LDA gives PtRh4Au4 intermetallic [I4/mmm, tetragonal] (remark: doubtful: it includes the strain energy of another functional's geometry) a formation energy of 0.2 eV per atom.
PBEsol gives AlZn3P2 (aluminum zinc phosphide) [C2/m, monoclinic] a density of 5.002 g/cm³, a mean distance to the nearest neighbour of 2.496 Å, a lattice constant a of 22.32 Å, a lattice constant b of 3.161 Å, a lattice constant c of 5.539 Å and a β of the conventional cell of 104.4 °.
optB88-vdW gives Sn3TeSe8 [R-3m, rhombohedral] (sheared by +0.75% between the [11-20] and [0001] axes) a density of states within about 0.4 eV of the Fermi level of 0.180 states/eV per atom.
HSE06+D3 gives IBr [Cmcm, orthorhombic] (in the ICl lattice) a calculated band gap of 2.5 eV.
PBEsol predicts that BeCdGe2As4 [I-4, tetragonal] (in the BeCdSi2As4 lattice) has a calculated smallest direct gap of 0.554 eV.
LDA predicts that PbCdSSe [R3m, rhombohedral] has an electron effective mass of 0.20 electron masses.
r²SCAN gives scheelite LuNbO4 ((001) in-plane biaxial strain of -0.5%) an energy relative to the unstrained cell of 0.702 meV/atom and a mean in-plane stress, positive in tension of -1.915 GPa.
optPBE-vdW gives BaNb2F6 (barium niobium fluoride) [P-31m, trigonal] a formation energy of -3.0 eV per atom.
HSE06 predicts that NbV3Pd8 intermetallic [C2/m, monoclinic] has a formation energy of -0.4 eV per atom.
AM05 predicts that BaLa2O3 (barium lanthanum oxide) [P-3m1, trigonal] has a density of states within about 0.2 eV of the Fermi level of 0.348 states/eV per atom.
r²SCAN gives Nb2NiAl8 intermetallic [P4/mmm, tetragonal] a density of states within about 0.4 eV of the Fermi level of 0.479 states/eV per atom.
HSE06 gives CsAgAsCl6 [C2, monoclinic] (-0.5% uniaxial deformation along [001]) (remark: doubtful: the average over energy may be far from the value at the Fermi level itself, and can even change the other way) a density of states within about 0.2 eV of the Fermi level of 0.475 states/eV per atom.
r²SCAN predicts that ordered Ta2.5Nb0.5N5 [Amm2, orthorhombic] has a volume of 13 Å³ per atom.
SevenNet-l3i5+D3(BJ) (machine-learned potential) gives GeAlSbSe [P3m1, trigonal] a lowest optical phonon at the zone centre (negative if imaginary) of 44.56 cm⁻¹.
vdW-DF3-opt1 gives Ir2Si (iridium silicide) [Fm-3m, cubic] a volume of 15 Å³ per atom.
MACE-MPA-0 (machine-learned potential) predicts that Ru2Pt intermetallic [Immm, orthorhombic] (remark: without LO-TO splitting) has a highest zone-center phonon of 178 cm⁻¹.
PET-OMat-S (machine-learned potential) gives CdLaAuGa intermetallic [F-43m, cubic] a formation energy of -0.6 eV per atom.
PET-OMat-S (machine-learned potential) predicts that Ti2RhPtAl2 [P-6m2] has a volume of 15 Å³ per atom.
LDA gives Ba2CeRuO6 (barium cerium ruthenium oxide) [Fm-3m, cubic] a calculated band gap of 0.0 eV.
TM gives Ca4In intermetallic [I4/m, tetragonal] a volume of 36 Å³ per atom.
PBEsol predicts that BaZnGa intermetallic [P4/nmm, tetragonal] has an elastic constant C44 of 13.45 GPa, a Drude plasma energy (mean over directions) of 3.504 eV, a Drude plasma energy (in the basal plane) of 4.144 eV, a Drude plasma energy (along c) of 1.576 eV, a resistivity times mean free path, ρλ (mean over directions) of 18.57 10⁻¹⁶ Ω m² and a resistivity times mean free path, ρλ (in the basal plane) of 13.57 10⁻¹⁶ Ω m².
HISS predicts that TiNiCuAl [P-6m2] (on the lattice of ZrNiCuAl) has a density of states within about 0.2 eV of the Fermi level of 0.542 states/eV per atom.
WC predicts that Pt3RhCu2Al6 intermetallic [I4mm, tetragonal] has a density of states within about 0.4 eV of the Fermi level of 0.348 states/eV per atom.
DD-PBE0 predicts that ordered Al0.8Ga0.2N [Immm, orthorhombic] has a calculated band gap of 4.9 eV.